## Ru (space group No. 194), Si-Cl complex (substitutional Si and off-center substitutional Cl on two Ru sites), supercell of 96 sites, pair distance 3.21 Å, ideal sites 2.71 Å apart, no shared host neighbours, Cl with 4 neighbouring Ru
RPBE on rescaled r²SCAN geometries results
remark: the same calculation in r2SCAN missed its lab check on indium's pairs in Cu and Ag; may include binding to the vacancy beside Cl; the interaction reaches far, so further shells and periodic images may matter
binding energy (positive if they attract): 0.188 eV